Simulation summary

Ta2Nb2C3 (C2/m); phonons alone in PBEsol, at 300 K; electronic mean free path ℓ at room temperature: 7.6 nm